Simulation summary

## BiInF6 in R-3, neutral In vacancy, 32-atom cell
GGA-PBEsol results
theoretical widest gap near the Fermi level: 2.666 eV
theoretical gap between filled and empty levels: 0.183 eV

## tetragonal perovskite strontium hafnate, Re replacing Hf (Re_Hf), 1 in 8
HSE results
theoretical widest gap near the Fermi level: 2.875 eV
theoretical gap between filled and empty levels: 2.875 eV
net spin moment of the cell: 3 μB
measured: undoped SrHfO3 (cubic perovskite, Pm-3m): band gap = 6.1 eV

## tetragonal RbNaS in P4/nmm, Cd replacing Na (Cd_Na), 1 in 8
GGA-PBEsol results
theoretical widest gap near the Fermi level: 1.835 eV
theoretical gap between filled and empty levels: 0.000 eV

## hexagonal NaO (sodium peroxide) in P6₃/mmc, S replacing O (S_O), 1 in 16
TPSSh results
theoretical widest gap near the Fermi level: 2.914 eV
theoretical gap between filled and empty levels: 2.914 eV

## alpha-tin(II) sulfide, Zn replacing Sn (Zn_Sn), 1 in 16
r²SCAN0 results
theoretical widest gap near the Fermi level: 2.250 eV
theoretical gap between filled and empty levels: 2.250 eV
measured: undoped SnS (herzenbergite, Pnma): band gap = 1.1 eV (indirect)

## Ca2NiWO6 in P21/c, S substituting for O (site 3 of 3), 1 in 24
r²SCAN results
theoretical widest gap near the Fermi level: 1.645 eV
theoretical gap between filled and empty levels: 1.645 eV

## orthorhombic Mg₇CdGe₄O₁₆ in Cmm2, close pair
HSE results
theoretical widest gap near the Fermi level: 4.458 eV
theoretical gap between filled and empty levels: 4.458 eV
interaction energy of the pair (negative for attraction): -0.082 eV

## monoclinic SrTi₂O₅ in C2
HSE results
theoretical widest gap near the Fermi level: 3.673 eV
theoretical gap between filled and empty levels: 3.673 eV